Calculations on a vanadium-on-aluminum substitution in zinc-blende AlAs with r2SCAN with HSE06 band edges yield a no. of unpaired electrons for defect charge +1 of 1, a no. of unpaired electrons for defect charge 0 of 2 and a no. of unpaired electrons for defect charge -1 of 3. Calculations on the v<sub>Cu</sub> defect in orthorhombic RbCu<sub>2</sub>VS<sub>4</sub> (space group Ama2) (site 4a at 0 0 0.26) with r2SCAN with HSE06 band edges yield a no. of unpaired electrons for defect charge 0 of 1 and a no. of unpaired electrons for defect charge -1 of 0.00.